Calculated properties

In experiments on BeSe (sphalerite, F-43m) at ambient pressure, the density is 4.315 g/cm³. HSE06 gives BeSe in P63/mmc (at 8 GPa) a lattice constant a of 3.412 Å, a lattice parameter c of 5.389 Å, a ρ_calc of 5.379 g/cc, a ⟨dNN⟩ of 2.386 Å, a minimum first-shell distance around Se of 2.386 Å and a longest Se bond length in the first coordination shell of 2.386 Å. HSE06 predicts that USi3 in Pm-3m has an elastic tensor component C44 of 80.80 GPa, a ν_VRH of 0.306, an aggregate compressional wave velocity VP of 5.232 km/s, a polycrystalline transverse sound velocity of 2.764 km/s and a ΘD (elastic) of 366.1 K. r2SCAN predicts that Au7Al3 in C2/m, monoclinic has a ρ_calc of 14.05 g/cc, a ⟨dNN⟩ of 2.555 Å, a lattice constant a of 14.26 Å, a length of lattice vector b of 4.209 Å, a lattice parameter c of 5.758 Å and a conventional unit cell angle β of 93.07 degrees. PBEsol predicts that V2Mn4GeSi in I4mm, tetragonal has a net magnetization of 0.20 Bohr magnetons per atom. BEEF-vdW gives Ni2CuAl4 in R3m a heat of formation of -0.21 eV atom⁻¹. PET-MAD-S 1.6 (machine-learned potential) predicts that RuAl3 in P6_3/mmc, hexagonal has an average volume per atom of 15.2 A^3/atom. PBEsol predicts that EuCuSCl in P4/nmm, tetragonal has an average DOS within approximately ±0.2 eV of the Fermi level of 2.243 states/eV per atom, a spin polarisation near the Fermi level of 98.66 % and a largest local spin magnetic moment μ_spin of 6.601 Bohr magnetons. rev-vdW-DF2 gives ordered VS0.8Se1.2 in P3m1, trigonal (-1.2% uniaxial strain along [1-100]) an average volume per atom of 18.3 A^3/atom. r2SCAN predicts that Pt3AuPd2Cu6 in I4mm, tetragonal (+1.5% biaxial strain in the (100) plane) has a lattice parameter c of 21.04 Å, a ρ_calc of 13.86 g/cc, a ⟨dNN⟩ of 2.611 Å, a minimum first-shell distance around Cu of 2.600 Å, a longest Cu bond length in the first coordination shell of 2.800 Å and an ε⊥ (normal to the (100) plane) of -1.854 %. r2SCAN gives CsLiZrF6 in P312, trigonal (-3% biaxial strain in the (0001) plane) a calculated lowest direct bandgap of 7.701 eV. vdW-DF2 gives MgHf4TiNi6 in Imm2 (-1% biaxial strain in the (001) plane) an average DOS within approximately ±0.4 eV of the Fermi level of 0.817 states/eV per atom. HSE06+D3 predicts that C16H4Br4N4 in P-1 (+3.6% biaxial strain in the (100) plane) has a calculated lowest direct bandgap of 2.432 eV, a hole eff. mass (directional harmonic avg.) of 2.069 m0, a strain energy of 1.742 meV per atom and an avg. in-plane stress (+ = tension) of 0.516 GPa. r2SCAN predicts that Ga2In4AsSb5 in Pmm2 has an average volume per atom of 31.9 A^3/atom. mBEEF gives TlVS2O8 in C2/m, monoclinic a calculated band gap Eg of 0.60 eV. optB86b-vdW predicts that Ta4RhNi in I422 has an average volume per atom of 16.2 A^3/atom. r2SCAN predicts that ordered In0.75Ga0.25P in Amm2, orthorhombic (+0.75% biaxial strain in the (001) plane) has a lowest zone-center optical phonon frequency (negative if imaginary) of 57.09 1/cm.